Calculated properties

Crystal & Space group & Method & Result \\
\hline
BaTlAs & P3m1, trigonal & PET-OMat-S (machine-learned potential) & Hill shear modulus 13.86 GPa; aggregate Young's modulus Y (VRH) 35.60 GPa; elastic stiffness constant C11 55.53 GPa; elastic stiffness constant C12 20.28 GPa; elastic stiffness constant C13 19.83 GPa; elastic stiffness constant C33 29.23 GPa \\
YScVAsO8 & I-4m2, tetragonal & PET-OMat-S+D3(BJ) (machine-learned potential) & Hill shear modulus 52.40 GPa; aggregate Young's modulus Y (VRH) 139.5 GPa; elastic stiffness constant C11 232.7 GPa; elastic stiffness constant C12 55.86 GPa; elastic stiffness constant C13 94.76 GPa; elastic stiffness constant C33 308.0 GPa \\
Cu2CdSiSSe3 & Cm, monoclinic & PET-OMAD-S (machine-learned potential) & Hill shear modulus 24.25 GPa; aggregate Young's modulus Y (VRH) 65.23 GPa; Voigt-Reuss-Hill Poisson ratio ν_VRH 0.345; longitudinal acoustic velocity (polycrystalline average) 4.395 km/s; aggregate shear-wave velocity V_S 2.140 km/s; θ_D from elastic constants 259.3 K \\
CdZn3Se2Te2 & R3m & PET-OMat-S (machine-learned potential) & Hill shear modulus 20.22 GPa; aggregate Young's modulus Y (VRH) 52.66 GPa; elastic stiffness constant C11 75.80 GPa; elastic stiffness constant C12 30.63 GPa; elastic stiffness constant C13 25.41 GPa; elastic stiffness constant C33 85.46 GPa \\
ordered Cd0.5Zn0.5Te & I-42d, tetragonal & Stillinger-Weber (force field) & Hill shear modulus 20.31 GPa; aggregate Young's modulus Y (VRH) 53.39 GPa; elastic stiffness constant C11 68.77 GPa; elastic stiffness constant C12 35.03 GPa; elastic stiffness constant C13 38.07 GPa; elastic stiffness constant C33 71.01 GPa \\
TaNbMnB4 & Imm2 & MACE-MPA-0 (machine-learned potential) & Hill shear modulus 176.6 GPa; aggregate Young's modulus Y (VRH) 434.4 GPa; Voigt-Reuss-Hill Poisson ratio ν_VRH 0.230; longitudinal acoustic velocity (polycrystalline average) 7.444 km/s; aggregate shear-wave velocity V_S 4.409 km/s; θ_D from elastic constants 681.4 K \\
MnFe2Co9 & P4/mmm, tetragonal & MEAM (force field) & Hill shear modulus 76.72 GPa; aggregate Young's modulus Y (VRH) 204.8 GPa; elastic stiffness constant C11 324.6 GPa; elastic stiffness constant C12 89.34 GPa; elastic stiffness constant C13 193.3 GPa; elastic stiffness constant C33 277.1 GPa \\
Fe3Pt5CoNi & Pm, monoclinic & EAM (force field) & Hill shear modulus 57.82 GPa; aggregate Young's modulus Y (VRH) 159.3 GPa; maximum phonon frequency at Γ (simulation cell) 238.4 cm⁻¹; formation energy referenced to the P2/m phases of Fe3Pt5Ni2 and Fe3Pt5Co2 0.133 meV atom⁻¹; Voigt-Reuss-Hill Poisson ratio ν_VRH 0.378; longitudinal acoustic velocity (polycrystalline average) 4.238 km/s \\
ordered Sc2Te0.75Se2.25 & C2, monoclinic & MACE-MPA-0 (machine-learned potential) & Hill shear modulus 29.71 GPa; aggregate Young's modulus Y (VRH) 70.72 GPa; maximum phonon frequency at Γ (simulation cell) 268.5 cm⁻¹; formation energy referenced to the Fddd phases of Sc2Te3 and Sc2Se3 11.44 meV atom⁻¹; Voigt-Reuss-Hill Poisson ratio ν_VRH 0.190; longitudinal acoustic velocity (polycrystalline average) 4.088 km/s \\
Ti3Au3Zn3Al2Ga & P-1, triclinic & PET-OMAD-S (machine-learned potential) & Hill shear modulus 50.66 GPa; aggregate Young's modulus Y (VRH) 133.8 GPa; maximum phonon frequency at Γ (simulation cell) 330.8 cm⁻¹; formation energy referenced to the Pmmm phases of TiAuZnGa and TiAuZnAl 0.861 meV atom⁻¹; Voigt-Reuss-Hill Poisson ratio ν_VRH 0.321; longitudinal acoustic velocity (polycrystalline average) 4.490 km/s \\
Mn2CoZn & F-43m, cubic & MACE-MPA-0 (machine-learned potential) & Hill shear modulus 50.60 GPa; aggregate Young's modulus Y (VRH) 134.9 GPa; elastic stiffness constant C11 147.6 GPa; elastic stiffness constant C12 127.8 GPa; elastic stiffness constant C44 125.2 GPa; Voigt-Reuss-Hill Poisson ratio ν_VRH 0.333 \\
GaAl7P4As4 & Cm, monoclinic & PBEsol & Hill shear modulus 43.16 GPa; aggregate Young's modulus Y (VRH) 109.5 GPa; Voigt-Reuss-Hill Poisson ratio ν_VRH 0.269; Vickers hardness (empirical model) 6.517 GPa \\
Ag4SiGeTe6 & Cm & SevenNet-0 (machine-learned potential) & Hill shear modulus 7.49 GPa; aggregate Young's modulus Y (VRH) 21.04 GPa; maximum phonon frequency at Γ (simulation cell) 331.9 cm⁻¹; formation energy referenced to the Cmc21 phases of Ag2SiTe3 and Ag2GeTe3 -0.848 meV atom⁻¹; Voigt-Reuss-Hill Poisson ratio ν_VRH 0.404; longitudinal acoustic velocity (polycrystalline average) 2.874 km/s \\
W2MoCrC4 & P-62m, hexagonal & PET-OMat-S (machine-learned potential) & Hill shear modulus 223.0 GPa; aggregate Young's modulus Y (VRH) 550.3 GPa; elastic stiffness constant C11 573.0 GPa; elastic stiffness constant C12 184.2 GPa; elastic stiffness constant C13 208.1 GPa; elastic stiffness constant C33 792.0 GPa \\
Mn3Fe6Co4Ni2 & P-1, triclinic & MEAM (force field) & Hill shear modulus 56.83 GPa; aggregate Young's modulus Y (VRH) 154.0 GPa; maximum phonon frequency at Γ (simulation cell) 284.2 cm⁻¹; formation energy referenced to the R-3m phases of MnFe2Co2 and MnFe2Ni2 -5.618 meV atom⁻¹; Voigt-Reuss-Hill Poisson ratio ν_VRH 0.355; longitudinal acoustic velocity (polycrystalline average) 5.582 km/s \\
GaBP2 & P3m1, trigonal & PBEsol & Hill shear modulus 72.48 GPa; aggregate Young's modulus Y (VRH) 178.2 GPa; elastic stiffness constant C11 196.7 GPa; elastic stiffness constant C12 66.00 GPa; elastic stiffness constant C13 41.46 GPa; elastic stiffness constant C33 306.7 GPa \\